r2SCAN run on LiY2O2N (space group No. 164), face: (0 0 1) finished: contribution of {0001} to the surface area of the equilibrium crystal shape (ECS) = 27 %
r2SCAN run on LiGdCu2As2 (space group No. 164) finished: contribution of {0001} to the surface area of the equilibrium crystal shape (ECS) = 22 %
r2SCAN run on Y2CF2 (space group P-3m1), face: (0 0 1) finished: contribution of {0001} to the surface area of the equilibrium crystal shape (ECS) = 54 %
r2SCAN run on Eu2Ir2Br (space group P-6m2) finished: contribution of {0001} to the surface area of the equilibrium crystal shape (ECS) = 48 %